Calculations on CsHS (P21/m) with DFT-r2SCAN yield a mean distance from the Cs site to its 10 nearest neighbours of 3.558 Å.
With DFT-r2SCAN, we obtain for Cs₂Te₅ (C2/m) a mean distance from the Cs site to its 10 nearest neighbours of 4.045 Å.
With DFT-PBEsol, we obtain for As₂CsSb₂Sr (Pm) a mean distance from the Cs site to its 10 nearest neighbours of 3.856 Å.